Simulation summary

| Formula | Symmetry | Functional | Result |
|---|---|---|---|
| K3Zn7InSn6Sb10 | R3c | HSE06 | calculated smallest direct gap 0.84 eV; calculated Eg (with SOC) 0.43 eV; density ρ 5.23 g/cm3; E_compound − E_competing phases 53 meV/atom |
| orthorhombic Rb2PbO3 | Cmc21 | HSE06 | calculated smallest direct gap 2.73 eV; calculated Eg (with SOC) 2.73 eV |
| hexagonal IrTa3O9 | P6322 | r2SCANh | calculated smallest direct gap 3.18 eV; calculated Eg (with SOC) 2.81 eV; density ρ 9.76 g/cm3; E_compound − E_competing phases 54 meV/atom |
| triclinic AgCu4Ta3O12 | P-1 | r2SCAN+U | calculated smallest direct gap 1.43 eV |